First-principles data

Q: What does optB88-vdW//rev-vdW-DF2 give for CsCl-type RuSi(110) slab with Ru/Si termination and a NH2 adsorbate layer (supercell area of 0.97 nm²) (remark: not checked against measurements)?
A: The mean formation energy per adsorbate (14.4 per nm², against NH3(g) and H2(g)) is 0.25 eV.

Q: What does ωB97M-V//ωB97X-D3(BJ) give for the gas-phase ion-pair formation e⁻ + GeMe2(OMe)2 → GeMe(OMe)2⁺ + CH3⁻ + e⁻ (remark: not checked against measurements)?
A: The thermochemical threshold energy at 0 K is 9.98 eV.

Task: estimate the r2SCAN + spin-orbit coupling result for RuSb (Pnma, orthorhombic) (remark: not checked against measurements).
Answer: product ρλ of resistivity and mean free path (constant mean free path, along a) 15.8 ×10⁻¹⁶ Ω m², product ρλ of resistivity and mean free path (constant mean free path, along b) 9.34 ×10⁻¹⁶ Ω m², product ρλ of resistivity and mean free path (constant mean free path, along c) 15.0 ×10⁻¹⁶ Ω m² and product ρλ of resistivity and mean free path (constant mean free path, averaged over directions) 12.7 ×10⁻¹⁶ Ω m²

Q: What does r2SCAN+rVV10 give for one CO molecule in porous organosilica glass (SiCOH) with Me/Si = 2/3 (simulation cell: Si27C18O45H54) (at rest in the deepest energy well of a single cell, centered 2.81 Å from the closest atom of the undisturbed matrix, with a closest contact of 2.84 Å between C and H) (remark: the glass is a bond-switching model)?
A: The harmonic wavenumber of the guest with the glass held still (highest mode) is 2180 cm-1, the harmonic wavenumber of the guest with the glass held still (2nd highest mode) is 130 cm-1, the harmonic wavenumber of the guest with the glass held still (3rd highest mode) is 100 cm-1, the harmonic wavenumber of the guest with the glass held still (4th highest mode) is 70 cm-1, the harmonic wavenumber of the guest with the glass held still (5th highest mode) is 40 cm-1 and the harmonic wavenumber of the guest with the glass held still (6th highest mode) is 40 cm-1.

Q: What does ωB97M(2) with measured sublimation enthalpies give for the reaction Ru(C6H6)(chd)(g) + 12 NH3(g) → Ru(s) + 12 HCN(g) + 19 H2(g) (chd: 1,3-cyclohexadiene) (remark: the same calculation in ωB97M-V missed its lab check)?
A: The reaction enthalpy at 298 K is 20.46 eV.

Q: What does r2SCAN+rVV10 give for a short-circuited NbN(110)/Hf0.5Zr0.5O2(001)/NbN(110) capacitor with a ferroelectric Pca2_1 film (8 cation planes thick, ordered alloy, rock-salt NbN strained to fit the film, abrupt single-domain model, polarization counted from cubic fluorite, planes counted from the interface that the polarization points away from) (remark: not checked against measurements)?
A: The out-of-plane polar cation-anion offset in cation plane 2 is 0.15 Å, the out-of-plane polar cation-anion offset in cation plane 3 is 0.20 Å, the out-of-plane polar cation-anion offset in cation plane 4 is 0.20 Å, the out-of-plane polar cation-anion offset in cation plane 5 is 0.20 Å, the out-of-plane polar cation-anion offset in cation plane 6 is 0.20 Å and the out-of-plane polar cation-anion offset in cation plane 7 is 0.18 Å.

Q: What does r2SCAN+rVV10 give for antipolar orthorhombic (Pbca) ZrO2 with Si on 12.5% of the cation sites, with the dopants filling adjacent cation planes in turn, normal to the polar phase's c axis (relaxed lattice, Zr28Si4O64 simulation cell) (remark: not checked against measurements)?
A: The shortest edge of the pseudocubic cell is 5.020 Å, the middle edge of the pseudocubic cell is 5.050 Å and the longest edge of the pseudocubic cell is 5.225 Å.

Task: estimate the DFT-HSE06 result for substitutional copper on the gallium site (Cu_Ga) in corundum-type Ga2O3 (remark: this method missed its lab check on levels).
Answer: emission width at 300 K (electron capture at charge 0) 0.67 eV